Simulation summary

With PBEsol, we obtain for a neutral cobalt vacancy (14-fold site) in Ga3Co4Fe in R-3m (periodic cell with 32 atoms) a mean outward shift of the defect site's first shell of neighbours of -0.023 Å and a largest shift of a host atom of 0.078 Å.
With r2SCAN, we obtain for a neutral carbon vacancy in AlYCO in P63mc (periodic cell with 32 atoms) a mean outward shift of the defect site's first shell of neighbours of 0.178 Å and a largest shift of a host atom of 0.189 Å.
Calculations on neutral antisite iron on the iridium sublattice (next to 2 Fe, 8 Ir and 2 Mo) in Ir6FeMo in P4/mmm (periodic cell with 32 atoms) with r2SCAN (remark: not the ground state) yield a mean outward shift of the defect site's first shell of neighbours of -0.011 Å and a largest shift of a host atom of 0.024 Å.
Calculations on a neutral Al vacancy in Sm3AlC in Pm-3m (40-atom cell) with PBEsol yield a mean outward shift of the defect site's first shell of neighbours of 0.106 Å and a largest shift of a host atom of 0.106 Å.
Calculations on a neutral nickel vacancy (14-fold site) in Al5Ni2Pt2Ru in P4mm (periodic cell with 40 atoms) with r2SCAN yield a mean outward shift of the defect site's first shell of neighbours of -0.016 Å and a largest shift of a host atom of 0.080 Å.
Calculations on a neutral gallium vacancy in Ga2Rh3Ca in P6/mmm (periodic cell with 36 atoms) with r2SCAN yield a mean outward shift of the defect site's first shell of neighbours of -0.052 Å and a largest shift of a host atom of 0.101 Å.
Calculations on a neutral lanthanum vacancy (next to 3 P and 3 Te) in La8AsP3Te4 in R-3m (periodic cell with 32 atoms) with r2SCAN yield a mean outward shift of the defect site's first shell of neighbours of 0.056 Å and a largest shift of a host atom of 0.137 Å.
With r2SCAN, we obtain for a neutral chromium vacancy in Pt6CrHf in P4/mmm (periodic cell with 32 atoms) a mean outward shift of the defect site's first shell of neighbours of -0.016 Å and a largest shift of a host atom of 0.042 Å.
Calculations on a neutral Co vacancy in V4Fe3Co in P4/mmm (32-atom cell) with r2SCAN (remark: doubtful) yield a mean outward shift of the defect site's first shell of neighbours of -0.083 Å and a largest shift of a host atom of 0.083 Å.
Calculations on a neutral Ru vacancy in RuAgO4 in C2/c (24-atom cell) with PBEsol yield a mean outward shift of the defect site's first shell of neighbours of 0.698 Å and a largest shift of a host atom of 0.905 Å.
With HSE06, we obtain for a neutral fluorine vacancy in RuFrF6 in R-3m (periodic cell with 24 atoms) a mean outward shift of the defect site's first shell of neighbours of 0.045 Å and a largest shift of a host atom of 0.318 Å.
With r2SCAN, we obtain for a neutral barium vacancy in In6ZnBa in P4/mmm (periodic cell with 32 atoms) a mean outward shift of the defect site's first shell of neighbours of -0.041 Å and a largest shift of a host atom of 0.106 Å.
Calculations on a neutral Sr vacancy (23-fold site) in Sr3VSi2O8 in P-3m1 (42-atom cell) with r2SCAN (remark: doubtful: the result may have an error that comes from the set-up or the analysis) yield a mean outward shift of the defect site's first shell of neighbours of 0.164 Å.
Calculations on a neutral tellurium vacancy (site 7 of 10) in Nb3Te5 in P1 (periodic cell with 32 atoms) with r2SCAN yield a mean outward shift of the defect site's first shell of neighbours of -0.035 Å and a largest shift of a host atom of 0.149 Å.
With r2SCAN, we obtain for a neutral gallium vacancy (site 2 of 2) in ordered Ga0.5Al0.5P in Pmm2 (periodic cell with 48 atoms) a mean outward shift of the defect site's first shell of neighbours of -0.023 Å and a largest shift of a host atom of 0.040 Å.
With PBEsol, we obtain for a neutral Co vacancy (site 1 of 5) in IrCo14Ni in P4/mmm (32-atom cell) a mean outward shift of the defect site's first shell of neighbours of -0.030 Å and a largest shift of a host atom of 0.040 Å.
With r2SCAN, we obtain for neutral antisite platinum on the zinc sublattice (5-fold site) in Ga4Zn3PtSr2 in P-4m2 (periodic cell with 30 atoms) a mean outward shift of the defect site's first shell of neighbours of -0.017 Å and a largest shift of a host atom of 0.278 Å.
With PBEsol, we obtain for a neutral lanthanum vacancy in BiLaO3 in P21/c (periodic cell with 40 atoms) a mean outward shift of the defect site's first shell of neighbours of 0.478 Å and a largest shift of a host atom of 0.870 Å.
With r2SCAN, we obtain for a neutral scandium vacancy (11-fold site) in Sc5Ge3 in Fmmm (periodic cell with 32 atoms) a mean outward shift of the defect site's first shell of neighbours of -0.043 Å and a largest shift of a host atom of 0.285 Å.
With r2SCAN, we obtain for a neutral Cu vacancy in PtCu2Al in P4/mmm (32-atom cell) a mean outward shift of the defect site's first shell of neighbours of -0.028 Å and a largest shift of a host atom of 0.087 Å.
With HSE06, we obtain for a neutral aluminum vacancy in Al2S2Se in I41md (periodic cell with 40 atoms) a mean outward shift of the defect site's first shell of neighbours of -0.402 Å and a largest shift of a host atom of 1.061 Å.
Calculations on neutral antisite gallium on the gold sublattice (site 4 of 4) in Ga2Au8Mg in P-1 (periodic cell with 33 atoms) with r2SCAN yield a mean outward shift of the defect site's first shell of neighbours of -0.005 Å and a largest shift of a host atom of 0.573 Å.
Calculations on a neutral lanthanum vacancy (next to 4 La and 12 Ni) in Ni8ScLa3 in Cm (periodic cell with 36 atoms) with r2SCAN yield a mean outward shift of the defect site's first shell of neighbours of -0.080 Å and a largest shift of a host atom of 0.646 Å.
Calculations on a neutral scandium vacancy in AgMnSc2C in P4/mmm (periodic cell with 30 atoms) with r2SCAN (remark: not the ground state) yield a mean outward shift of the defect site's first shell of neighbours of 0.052 Å and a largest shift of a host atom of 0.163 Å.